Formula, Space group, Theory, θD from the mean sound velocity [K]
Al₄PAs₃, No. 6, PET-OMAD-S (machine-learned potential), 386.8
Rh₂ZnGe, No. 123, DFT-HSE06, 312.0
Sc₃AlSi₂, No. 71, optPBE-vdW, 539.2
CdHgZn₂Se₃Te, No. 1, DFT (LDA), 206.7